Simulation summary

Task: estimate the r²SCAN result for AgAl4Mg in C2/m, #12 (+1.6% equibiaxial strain in (001)) (remark: without LO-TO splitting).
Answer: highest-frequency Γ mode without LO–TO splitting 319 1/cm

Q: What does r²SCAN give for BiLiSr in I41md, #109 (remark: without LO-TO splitting)?
A: The highest-frequency Γ mode without LO–TO splitting is 382 1/cm.

Q: What does r²SCAN give for PbSSe4Zn4 in I-4m2, #119 (remark: without LO-TO splitting)?
A: The highest-frequency Γ mode without LO–TO splitting is 290 1/cm.

Q: What does GGA-PBEsol give for Ba2LiNS in P4/mmm, #123 (remark: without LO-TO splitting)?
A: The highest-frequency Γ mode without LO–TO splitting is 544 1/cm.

Q: What does r²SCAN give for MnFe2 in Cmcm (+2.4% biaxial strain in the (100) plane) (remark: without LO-TO splitting)?
A: The highest-frequency Γ mode without LO–TO splitting is 295 1/cm.

Task: estimate the r²SCAN result for Cl4Rb3Tl in I4/mmm, #139 (+1.5% equibiaxial strain in (100)) (remark: without LO-TO splitting).
Answer: highest-frequency Γ mode without LO–TO splitting 135 1/cm

Q: What does MEAM (force field) give for L10 PtV (remark: without LO-TO splitting)?
A: The highest-frequency Γ mode without LO–TO splitting is 408 1/cm.

Task: estimate the MACE-MPA-0 (machine-learned potential) result for Ga4In2PSb5 in P3m1 (+2.4% biaxial strain in the (11-20) plane, other dimensions held) (remark: without LO-TO splitting).
Answer: highest-frequency Γ mode without LO–TO splitting 310 1/cm

Q: What does PET-OMat-S (machine-learned potential) give for AlCrMn in P4/nmm, #129 (remark: without LO-TO splitting)?
A: The highest-frequency Γ mode without LO–TO splitting is 374 1/cm.

Task: estimate the r²SCAN result for InAl2Sb3 in Pmn21 (remark: without LO-TO splitting).
Answer: highest-frequency Γ mode without LO–TO splitting 327 1/cm

Q: What does GGA-PBEsol give for PPtSr in P63/mmc, #194 (remark: without LO-TO splitting)?
A: The highest-frequency Γ mode without LO–TO splitting is 318 1/cm.

Q: What does SevenNet-l3i5 (machine-learned potential) give for Al2OY6 in Fm-3m, #225 (remark: without LO-TO splitting)?
A: The highest-frequency Γ mode without LO–TO splitting is 303 1/cm.